Calculated properties

crystal  space group  case  functional  remark  result
cubic indium(III) nitride  -  Pd-for-In substitution, sublattice concentration 1/16  rev-vdW-DF2  -  net spin moment of the cell 2.902 μB; largest spin moment on one atom 1.166 μB
Ru2As3P  Pm  Pb substituting for P, 1 in 4  HSE  doubtful  calculated widest gap near the Fermi level 0.372 eV
Sr2Ni4Ga3Sn  C222, No. 21  -  HISS  -  density of states within about 0.4 eV of the Fermi level 0.380 states/eV per atom
CoSb2O3Br2  -  two-dimensional crystal  PBEsol+U  not the ground state  ionization potential 5.9 eV
CsCl-type cobalt monosilicide  -  Au-for-Co substitution, sublattice concentration 1/16  PBEsol+DMFT  -  largest lasting moment of a d shell in the paramagnet 0.255 μB; largest instantaneous moment of a d shell 1.326 μB
KInCl3  R-3, No. 148  Pb-for-In substitution (site 2 of 2), Pb doping level: 25%  r²SCAN  doubtful  lattice constant c 17.84 Å
PrFeSi  P4/nmm  (100) surface, 4.0 Å film  PBEsol+SOC  doubtful  density of states within about 0.2 eV of the Fermi level 2.042 states/eV per atom; largest spin moment on one atom 1.706 μB; largest orbital moment on one atom, in size 1.201 μB
KN2O2SF5  P21/m, No. 11  Se-for-S substitution, sublattice concentration 1/4  BEEF-vdW  -  calculated widest gap near the Fermi level 2.007 eV; calculated gap between filled and empty levels 2.007 eV